DFT results

| formula | space group | case | functional | EA [eV] |
|---|---|---|---|---|
| CdCl2 | R-3m | sheet, 4 layers | PBEsol+D3 | 4.53 |